Fe5Co (P-3m1), Zn(Fe) defect (site 2 of 5), dopant: Zn, 10%; WC; spin polarization near the Fermi level: -31.81 %; net spin magnetization integrated over the cell: 25.01 Bohr magnetons; max. atomic spin moment m_s: 2.478 Bohr magnetons
InCr4CoSe8 (I-4m2), As(Se) defect (next to 3 Cr and 1 In), 1-in-16 replacement; r2SCAN meta-GGA (remark: doubtful: it includes the strain energy of another functional's geometry); energy of substitution: 1.06 eV